Calculated properties

Y,Nb co-doped antipolar orthorhombic Pbca ZrO2 with 6.25% Y and 6.25% Nb on the cation sites (film constrained in plane to the (001) net of the polar phase, biaxially strained by -2%, own lowest-energy orientation, alloy modeled by one Zr28Y2Nb2O64 SQS) was studied in HSE06 on r2SCAN+rVV10 geometries (remark: not checked against measurements), where its energy relative to the polar Pca21 film equals -30.7 meV per formula unit.